compound	space group	system	functional	result
monoclinic Co$_{3}$Ni$_{3}$S$_{3}$Sn$_{4}$Te	Cm	-0.8% uniaxial strain parallel to [010]	DFT-PBEsol	density of states N(E) averaged over approximately E$_{F}$ ± 0.4 eV 0.654 states/eV per atom; E$_{strained}$ − E$_{unstrained}$ 0.363 meV atom⁻¹; longitudinal stress in uniaxial tension (+) or compression (−) -0.972 GPa
hexagonal B$_{2}$V	P6$_{3}$/mmc	-	DFT-PBE	density of states N(E) averaged over approximately E$_{F}$ ± 0.4 eV 0.238 states/eV per atom
trigonal Mo$_{2}$N$_{6}$TaW$_{3}$	P3m1	-	DFT-PBEsol	density of states N(E) averaged over approximately E$_{F}$ ± 0.4 eV 0.488 states/eV per atom
monoclinic Mo$_{3}$Te$_{8}$W	Pm	-	rev-vdW-DF2	density of states N(E) averaged over approximately E$_{F}$ ± 0.4 eV 0.347 states/eV per atom